{"compound": "GaAl3PSb3", "space_group": "R3m", "system": "(11-20) facet, film thickness 8.5 Å", "method": "HSE03+SOC", "computed Eg (direct) [eV]": 1.590}
{"compound": "Pb3STe2", "space_group": "C2/m", "method": "r2SCAN", "arithmetic mean of the Voigt and Reuss shear moduli [GPa]": 27.07, "VRH-averaged elastic modulus E [GPa]": 68.02, "νH": 0.256, "polycrystalline longitudinal sound velocity [km s⁻¹]": 3.237, "S-wave velocity of the polycrystalline material [km s⁻¹]": 1.853, "Debye temperature (elastic) [K]": 193.2}
{"compound": "LaAuGaAl2", "space_group": "Imm2", "system": "(100) facet, film thickness 6.5 Å", "method": "LDA", "remark": "doubtful", "density of states within about 0.2 eV of the Fermi energy [states/eV per atom]": 0.534}
{"compound": "In3Al3PAs5", "space_group": "Pm", "system": "Si substituting for As (site 3 of 5), 1 in 10", "method": "r2SCAN", "remark": "doubtful: the moment doesn't fit the electron count, so bands are partly filled on this k-mesh", "net spin magnetic moment per cell [Bohr magnetons]": 0.555, "maximum site-projected spin moment [Bohr magnetons]": 0.121}
{"compound": "Sr3SiCl2", "space_group": "Immm", "method": "PBEsol", "remark": "without LO-TO splitting", "ω_max(Γ) [cm^-1]": 247}
{"compound": "InAl2As2Sb", "space_group": "P3m1", "method": "HSE06", "computed energy of the lowest unoccupied state relative to the highest occupied state [eV]": 0.095}
{"compound": "La3Pd2Au3", "space_group": "Cmcm", "method": "PET-OMAD-S (machine-learned potential)", "arithmetic mean of the Voigt and Reuss shear moduli [GPa]": 19.96, "VRH-averaged elastic modulus E [GPa]": 55.49, "νH": 0.390, "polycrystalline longitudinal sound velocity [km s⁻¹]": 3.196, "S-wave velocity of the polycrystalline material [km s⁻¹]": 1.357, "Debye temperature (elastic) [K]": 159.8}
{"compound": "Zr3AlC2 MAX phase", "space_group": "P63/mmc", "method": "vdW-DF3-opt1", "density of states within about 0.4 eV of the Fermi energy [states/eV per atom]": 0.318}